DFT results

When a free-standing (-111) film of 8 cation layers cut from monoclinic (P21/c) Hf0.5Zr0.5O2 (Hf and Zr in alternate planes, with 4 H2O taken up on each face per 44 Å² cell) is calculated with r²SCAN+rVV10 (remark: not checked against measurements; some molecules are loosely bound and turn easily; sensitive to the arrangement of H), the mean Bader charge of the cations in cation layer 7 from the higher-vacuum-level face is 2.67 e and the mean Bader charge of the cations in cation layer 8 from the higher-vacuum-level face is 2.67 e.
When an unsupported (101) nanosheet comprising 8 cationic layers of orthorhombic Pca21-ZrO2 (P ∥ c, 3 NH3(ads) per face, 37 Å² cell) is calculated with r²SCAN+rVV10 (remark: not checked against measurements; it may have no barrier to the lower form; only metastable), the mean cation q_Bader (cation layer 7 from the +P face) is 2.68 e and the mean cation q_Bader (cation layer 8 from the +P face) is 2.64 e.
When an unsupported (101) nanosheet comprising 8 cationic layers of orthorhombic Pca21-HfO2 (P ∥ c, 1 NH3(ads) per face, 36 Å² cell) is calculated with r²SCAN+rVV10 (remark: not checked against measurements; it may have no barrier to the lower form; only metastable), the mean cation q_Bader (cation layer 7 from the +P face) is 2.65 e and the mean cation q_Bader (cation layer 8 from the +P face) is 2.61 e.